{"formula": "free pair of neutral yttrium and tellurium atoms", "case": "lowest electronic state found, head-on collision, by centre-of-mass energy", "xc": "scalar-relativistic Hartree-Fock", "remark": "not checked against measurements", "minimum internuclear distance at a collision energy of 1 eV [Å]": 2.161, "minimum internuclear distance at a collision energy of 3 eV [Å]": 2.066, "minimum internuclear distance at a collision energy of 10 eV [Å]": 1.869, "minimum internuclear distance at a collision energy of 30 eV [Å]": 1.596, "minimum internuclear distance at a collision energy of 100 eV [Å]": 1.254, "minimum internuclear distance at a collision energy of 300 eV [Å]": 0.962}
{"formula": "isolated neutral Sc–Sc diatomic system", "case": "lowest electronic state found, head-on collision, by centre-of-mass energy", "xc": "scalar-relativistic CCSD(T)", "remark": "not checked against measurements", "minimum internuclear distance at a collision energy of 1 eV [Å]": 1.963, "minimum internuclear distance at a collision energy of 3 eV [Å]": 1.746, "minimum internuclear distance at a collision energy of 10 eV [Å]": 1.501, "minimum internuclear distance at a collision energy of 30 eV [Å]": 1.243, "minimum internuclear distance at a collision energy of 100 eV [Å]": 0.946, "minimum internuclear distance at a collision energy of 300 eV [Å]": 0.713}
{"formula": "an isolated pair of neutral Cr and Ni atoms", "case": "lowest electronic state found, head-on collision, by centre-of-mass energy", "xc": "scalar-relativistic MP2", "remark": "not checked against measurements; less sure, as one determinant describes the pair poorly; far from CCSD(T), as second order isn't enough", "minimum internuclear distance at a collision energy of 10 eV [Å]": 1.298}
{"formula": "free pair of neutral calcium and zinc atoms", "case": "lowest electronic state found, head-on collision, by centre-of-mass energy", "xc": "scalar-relativistic PBE0", "remark": "not checked against measurements", "minimum internuclear distance at a collision energy of 1 eV [Å]": 2.497, "minimum internuclear distance at a collision energy of 3 eV [Å]": 2.065, "minimum internuclear distance at a collision energy of 10 eV [Å]": 1.606, "minimum internuclear distance at a collision energy of 30 eV [Å]": 1.270, "minimum internuclear distance at a collision energy of 100 eV [Å]": 0.967, "minimum internuclear distance at a collision energy of 300 eV [Å]": 0.721}
{"formula": "free pair of neutral beryllium and germanium atoms", "case": "lowest electronic state found, head-on collision, by centre-of-mass energy", "xc": "scalar-relativistic LDA", "remark": "not checked against measurements", "minimum internuclear distance at a collision energy of 1000 eV [Å]": 0.3062, "minimum internuclear distance at a collision energy of 3000 eV [Å]": 0.1854}
{"formula": "free pair of neutral antimony and barium atoms", "case": "lowest electronic state found, head-on collision, by centre-of-mass energy", "xc": "scalar-relativistic r2SCAN", "remark": "not checked against measurements", "minimum internuclear distance at a collision energy of 1 eV [Å]": 2.281, "minimum internuclear distance at a collision energy of 3 eV [Å]": 2.161, "minimum internuclear distance at a collision energy of 10 eV [Å]": 1.932, "minimum internuclear distance at a collision energy of 30 eV [Å]": 1.652, "minimum internuclear distance at a collision energy of 100 eV [Å]": 1.313, "minimum internuclear distance at a collision energy of 300 eV [Å]": 1.020}
{"formula": "an isolated pair of neutral S and Y atoms", "case": "lowest electronic state found, head-on collision, by centre-of-mass energy", "xc": "scalar-relativistic Hartree-Fock", "remark": "not checked against measurements", "minimum internuclear distance at a collision energy of 1 eV [Å]": 1.817, "minimum internuclear distance at a collision energy of 3 eV [Å]": 1.746, "minimum internuclear distance at a collision energy of 10 eV [Å]": 1.586, "minimum internuclear distance at a collision energy of 30 eV [Å]": 1.349, "minimum internuclear distance at a collision energy of 100 eV [Å]": 1.053, "minimum internuclear distance at a collision energy of 300 eV [Å]": 0.787}
{"formula": "free pair of neutral iron and xenon atoms", "case": "lowest electronic state found, head-on collision, by centre-of-mass energy", "xc": "scalar-relativistic r2SCAN", "remark": "not checked against measurements", "minimum internuclear distance at a collision energy of 1000 eV [Å]": 0.623, "minimum internuclear distance at a collision energy of 3000 eV [Å]": 0.4474}
{"formula": "an isolated pair of neutral S and Te atoms", "case": "lowest electronic state found, head-on collision, by centre-of-mass energy", "xc": "scalar-relativistic PBE0", "remark": "not checked against measurements", "minimum internuclear distance at a collision energy of 1 eV [Å]": 1.769, "minimum internuclear distance at a collision energy of 3 eV [Å]": 1.709, "minimum internuclear distance at a collision energy of 10 eV [Å]": 1.575, "minimum internuclear distance at a collision energy of 30 eV [Å]": 1.377, "minimum internuclear distance at a collision energy of 100 eV [Å]": 1.091, "minimum internuclear distance at a collision energy of 300 eV [Å]": 0.823}
{"formula": "free pair of neutral boron and tin atoms", "case": "lowest electronic state found, head-on collision, by centre-of-mass energy", "xc": "scalar-relativistic Hartree-Fock", "remark": "not checked against measurements", "minimum internuclear distance at a collision energy of 1000 eV [Å]": 0.3996, "minimum internuclear distance at a collision energy of 3000 eV [Å]": 0.2529}
{"formula": "free pair of neutral palladium and tantalum atoms", "case": "lowest electronic state found, head-on collision, by centre-of-mass energy", "xc": "scalar-relativistic PBE0", "remark": "not checked against measurements; lacks spin-orbit coupling, which matters here", "minimum internuclear distance at a collision energy of 1 eV [Å]": 1.810, "minimum internuclear distance at a collision energy of 3 eV [Å]": 1.735, "minimum internuclear distance at a collision energy of 10 eV [Å]": 1.590, "minimum internuclear distance at a collision energy of 30 eV [Å]": 1.405, "minimum internuclear distance at a collision energy of 100 eV [Å]": 1.169}
{"formula": "an isolated pair of neutral Zr and Xe atoms", "case": "lowest electronic state found, head-on collision, by centre-of-mass energy", "xc": "scalar-relativistic r2SCAN", "remark": "not checked against measurements", "minimum internuclear distance at a collision energy of 300 eV [Å]": 0.977, "minimum internuclear distance at a collision energy of 1000 eV [Å]": 0.708, "minimum internuclear distance at a collision energy of 3000 eV [Å]": 0.504}
{"formula": "free pair of neutral indium and iridium atoms", "case": "lowest electronic state found, head-on collision, by centre-of-mass energy", "xc": "scalar-relativistic MP2", "remark": "not checked against measurements", "minimum internuclear distance at a collision energy of 300 eV [Å]": 0.995}
{"formula": "free pair of neutral ruthenium and tungsten atoms", "case": "lowest electronic state found, head-on collision, by centre-of-mass energy", "xc": "scalar-relativistic LDA", "remark": "not checked against measurements", "minimum internuclear distance at a collision energy of 300 eV [Å]": 0.938, "minimum internuclear distance at a collision energy of 1000 eV [Å]": 0.715, "minimum internuclear distance at a collision energy of 3000 eV [Å]": 0.528}
{"formula": "free pair of neutral yttrium and iodine atoms", "case": "lowest electronic state found, head-on collision, by centre-of-mass energy", "xc": "scalar-relativistic CCSD(T)", "remark": "not checked against measurements", "minimum internuclear distance at a collision energy of 1 eV [Å]": 2.099, "minimum internuclear distance at a collision energy of 3 eV [Å]": 2.021, "minimum internuclear distance at a collision energy of 10 eV [Å]": 1.844, "minimum internuclear distance at a collision energy of 30 eV [Å]": 1.599, "minimum internuclear distance at a collision energy of 300 eV [Å]": 0.967, "minimum internuclear distance at a collision energy of 1000 eV [Å]": 0.705}
{"formula": "free pair of neutral gallium and tantalum atoms", "case": "lowest electronic state found, head-on collision, by centre-of-mass energy", "xc": "scalar-relativistic LDA", "remark": "not checked against measurements; lacks spin-orbit coupling, which matters here", "minimum internuclear distance at a collision energy of 1 eV [Å]": 1.863, "minimum internuclear distance at a collision energy of 3 eV [Å]": 1.769, "minimum internuclear distance at a collision energy of 10 eV [Å]": 1.592, "minimum internuclear distance at a collision energy of 30 eV [Å]": 1.370, "minimum internuclear distance at a collision energy of 100 eV [Å]": 1.107}
{"formula": "an isolated pair of neutral K and I atoms", "case": "lowest electronic state found, head-on collision, by centre-of-mass energy", "xc": "scalar-relativistic PBE0", "remark": "not checked against measurements", "minimum internuclear distance at a collision energy of 1 eV [Å]": 2.150, "minimum internuclear distance at a collision energy of 3 eV [Å]": 2.045, "minimum internuclear distance at a collision energy of 10 eV [Å]": 1.816, "minimum internuclear distance at a collision energy of 30 eV [Å]": 1.510, "minimum internuclear distance at a collision energy of 100 eV [Å]": 1.170, "minimum internuclear distance at a collision energy of 300 eV [Å]": 0.869}
{"formula": "free pair of neutral neon and germanium atoms", "case": "lowest electronic state found, head-on collision, by centre-of-mass energy", "xc": "scalar-relativistic CCSD(T)", "remark": "not checked against measurements; less sure, as one determinant describes the pair poorly", "minimum internuclear distance at a collision energy of 300 eV [Å]": 0.645}
{"formula": "an isolated pair of neutral Mo and I atoms", "case": "lowest electronic state found, head-on collision, by centre-of-mass energy", "xc": "scalar-relativistic PBE0", "remark": "not checked against measurements", "minimum internuclear distance at a collision energy of 1000 eV [Å]": 0.710, "minimum internuclear distance at a collision energy of 3000 eV [Å]": 0.509}
{"formula": "free pair of neutral scandium and tungsten atoms", "case": "lowest electronic state found, head-on collision, by centre-of-mass energy", "xc": "scalar-relativistic ωB97M-V", "remark": "not checked against measurements; lacks spin-orbit coupling, which matters here", "minimum internuclear distance at a collision energy of 1 eV [Å]": 1.755, "minimum internuclear distance at a collision energy of 3 eV [Å]": 1.661, "minimum internuclear distance at a collision energy of 10 eV [Å]": 1.501, "minimum internuclear distance at a collision energy of 30 eV [Å]": 1.305, "minimum internuclear distance at a collision energy of 100 eV [Å]": 1.061}
{"formula": "free pair of neutral helium and tellurium atoms", "case": "lowest electronic state found, head-on collision, by centre-of-mass energy", "xc": "scalar-relativistic PBE0", "remark": "not checked against measurements", "minimum internuclear distance at a collision energy of 1 eV [Å]": 2.044, "minimum internuclear distance at a collision energy of 3 eV [Å]": 1.495, "minimum internuclear distance at a collision energy of 10 eV [Å]": 1.178, "minimum internuclear distance at a collision energy of 30 eV [Å]": 0.938, "minimum internuclear distance at a collision energy of 100 eV [Å]": 0.684, "minimum internuclear distance at a collision energy of 300 eV [Å]": 0.4651}
{"formula": "an isolated pair of neutral Rh and Lu atoms", "case": "lowest electronic state found, head-on collision, by centre-of-mass energy", "xc": "scalar-relativistic MP2", "remark": "not checked against measurements; less sure, as one determinant describes the pair poorly; far from CCSD(T), as second order isn't enough", "minimum internuclear distance at a collision energy of 1 eV [Å]": 1.640, "minimum internuclear distance at a collision energy of 3 eV [Å]": 1.602, "minimum internuclear distance at a collision energy of 10 eV [Å]": 1.504}
{"formula": "free pair of neutral oxygen and sulfur atoms", "case": "lowest electronic state found, head-on collision, by centre-of-mass energy", "xc": "scalar-relativistic MP2", "remark": "not checked against measurements", "minimum internuclear distance at a collision energy of 1000 eV [Å]": 0.330, "minimum internuclear distance at a collision energy of 3000 eV [Å]": 0.1997}
{"formula": "free pair of neutral helium and iron atoms", "case": "lowest electronic state found, head-on collision, by centre-of-mass energy", "xc": "scalar-relativistic LDA", "remark": "not checked against measurements", "minimum internuclear distance at a collision energy of 1000 eV [Å]": 0.2188, "minimum internuclear distance at a collision energy of 3000 eV [Å]": 0.1177}
{"formula": "free pair of neutral fluorine and strontium atoms", "case": "lowest electronic state found, head-on collision, by centre-of-mass energy", "xc": "scalar-relativistic MP2", "remark": "not checked against measurements", "minimum internuclear distance at a collision energy of 1 eV [Å]": 1.481, "minimum internuclear distance at a collision energy of 3 eV [Å]": 1.428, "minimum internuclear distance at a collision energy of 10 eV [Å]": 1.297, "minimum internuclear distance at a collision energy of 30 eV [Å]": 1.101, "minimum internuclear distance at a collision energy of 100 eV [Å]": 0.865, "minimum internuclear distance at a collision energy of 300 eV [Å]": 0.662}
{"formula": "free pair of neutral manganese and selenium atoms", "case": "lowest electronic state found, head-on collision, by centre-of-mass energy", "xc": "scalar-relativistic LDA", "remark": "not checked against measurements", "minimum internuclear distance at a collision energy of 1 eV [Å]": 1.632, "minimum internuclear distance at a collision energy of 3 eV [Å]": 1.574, "minimum internuclear distance at a collision energy of 10 eV [Å]": 1.442, "minimum internuclear distance at a collision energy of 30 eV [Å]": 1.251, "minimum internuclear distance at a collision energy of 100 eV [Å]": 1.005, "minimum internuclear distance at a collision energy of 300 eV [Å]": 0.784}
{"formula": "an isolated pair of neutral He and Cu atoms", "case": "lowest electronic state found, head-on collision, by centre-of-mass energy", "xc": "scalar-relativistic PBE0", "remark": "not checked against measurements", "minimum internuclear distance at a collision energy of 1000 eV [Å]": 0.223, "minimum internuclear distance at a collision energy of 3000 eV [Å]": 0.1238}
{"formula": "free pair of neutral oxygen and calcium atoms", "case": "lowest electronic state found, head-on collision, by centre-of-mass energy", "xc": "scalar-relativistic r2SCAN", "remark": "not checked against measurements", "minimum internuclear distance at a collision energy of 1 eV [Å]": 1.320, "minimum internuclear distance at a collision energy of 3 eV [Å]": 1.265, "minimum internuclear distance at a collision energy of 10 eV [Å]": 1.133, "minimum internuclear distance at a collision energy of 30 eV [Å]": 0.952, "minimum internuclear distance at a collision energy of 100 eV [Å]": 0.744, "minimum internuclear distance at a collision energy of 300 eV [Å]": 0.560}
{"formula": "free pair of neutral bromine and iodine atoms", "case": "lowest electronic state found, head-on collision, by centre-of-mass energy", "xc": "scalar-relativistic PBE0", "remark": "not checked against measurements", "minimum internuclear distance at a collision energy of 1 eV [Å]": 1.991, "minimum internuclear distance at a collision energy of 3 eV [Å]": 1.903, "minimum internuclear distance at a collision energy of 10 eV [Å]": 1.730, "minimum internuclear distance at a collision energy of 30 eV [Å]": 1.504, "minimum internuclear distance at a collision energy of 100 eV [Å]": 1.208, "minimum internuclear distance at a collision energy of 300 eV [Å]": 0.936}
{"formula": "free pair of neutral sodium and tellurium atoms", "case": "lowest electronic state found, head-on collision, by centre-of-mass energy", "xc": "scalar-relativistic MP2", "remark": "not checked against measurements", "minimum internuclear distance at a collision energy of 1000 eV [Å]": 0.517, "minimum internuclear distance at a collision energy of 3000 eV [Å]": 0.3459}
{"formula": "free pair of neutral argon and lead atoms", "case": "lowest electronic state found, head-on collision, by centre-of-mass energy", "xc": "scalar-relativistic CCSD(T)", "remark": "not checked against measurements", "minimum internuclear distance at a collision energy of 300 eV [Å]": 0.882, "minimum internuclear distance at a collision energy of 1000 eV [Å]": 0.635, "minimum internuclear distance at a collision energy of 3000 eV [Å]": 0.4427}
{"formula": "free pair of neutral sodium and bismuth atoms", "case": "lowest electronic state found, head-on collision, by centre-of-mass energy", "xc": "scalar-relativistic Hartree-Fock", "remark": "not checked against measurements", "minimum internuclear distance at a collision energy of 1000 eV [Å]": 0.557, "minimum internuclear distance at a collision energy of 3000 eV [Å]": 0.3832}